Calculated properties

formula	symmetry	case	functional	remark	substitution energy [eV]
MgScZr2C	P4/mmm	manganese-on-magnesium substitution, 1 out of 8	r²SCAN+rVV10	-	0.23
chromium gallium carbide MAX phase	-	rhenium-on-chromium substitution, 1 out of 16	DFT (r2SCAN)	doubtful: the cells may be in different spin or electronic states, so their differences needn't come from the stated change	-1.09
NiGaF6	R-3	Zn substituting for Ga, 1 in 4	DFT (LDA)	doubtful: it includes the strain energy of another functional's geometry	2.21
palladium(II) selenite (PdSeO3)	-	phosphorus-on-oxygen substitution (3-fold site) in a sheet, 1 out of 18	MACE-MPA-0 (machine-learned potential)	doubtful: it relaxed to a cell whose proportions differ from the given one's by over 8%	0.94